Calculated properties

| compound | symmetry | case | method | remark | result | experimental value |
|---|---|---|---|---|---|---|
| MgO2Zn | P3m1, No. 156 | (11-20) slab, film thickness 9.9 Å | PBE0@PBE | - | E_vac − E_VBM 7.7 eV | - |
| TiSiC2 | P3m1 | - | GGA-PBE | - | lattice parameter a 3.211 angstrom; unit cell dimension c 21.21 angstrom | - |
| Cd2SnSe3 | P-3m1 | neutral Cd vacancy, 24-atom cell, from the pure elements | LDA | doubtful: it includes the strain energy of another functional's geometry | defect formation energy 1.3 eV | - |
| CdZn5O6 | P3m1 | Mg substituting for Zn (site 3 of 5), 20% Mg | LDA | - | theoretical largest energy gap near the Fermi level 0.468 eV; theoretical E_gap (HOMO-LUMO) 0.468 eV | - |
| Hf2S6Ti | C2/m, No. 12 | nanosheet, 2-layer | HSE03 | - | EA 5.4 eV | - |
| Ag2PdSn | Pmmn, No. 59 | - | r²SCAN | - | cell volume per atom 18 Å3/atom | - |
| NiPtSi2 | Pmn2_1, No. 31 | (1 0 0) slab, film thickness 3.5 Å | GGA-PBEsol | - | surface formation energy 1.7 J/m² | - |
| ReSTe | P6_3mc, No. 186 | nanosheet, 2-layer | GGA-PBE | doubtful | E_vac − EF 3.7 eV | - |
| germanium oxide (GeO2) | I4_1/amd, No. 141 | (0 0 1) slab, film thickness 9.1 Å | PET-OMAD-S (machine-learned potential) | - | surface formation energy 1.8 J/m² | - |
| InGaPSb | R3m | neutral In interstitial, 28-atom cell, from the pure elements | LDA | doubtful: it includes the strain energy of another functional's geometry | defect formation energy 0.9 eV | - |
| bismuth triselenide (Bi2Se3) | Pnma, No. 62 | neutral vacant selenium site (Va_Se) (site 2 of 3), supercell size: 40 atoms | HSE06@PBE | - | theoretical largest energy gap near the Fermi level 0.511 eV; theoretical E_gap (HOMO-LUMO) 0.327 eV | undoped Bi2Se3 (tetradymite, R-3m): band gap = 0.27 eV (298 K) |
| Mg4S2SeTe | P3m1, No. 156 | neutral selenium antisite on the tellurium site (Se_Te), supercell size: 32 atoms | r²SCAN | - | theoretical largest energy gap near the Fermi level 2.075 eV; theoretical E_gap (HOMO-LUMO) 2.075 eV | - |